Simulation summary

Formula; Space group; Functional; Compression modulus [GPa]
Au2Ag5; C2/m; GGA-PBEsol; 134